First-principles data

Calculations on W2Mo (I4/mmm) with rSCAN yield a mean atomic volume of 15.7 A^3/atom.
With DFT-PBE, we obtain for Mg3Au intermetallic (P63/mmc) ((0001)-plane biaxial strain: -0.8%) an out-of-plane strain normal to (0001) of 0.366 %.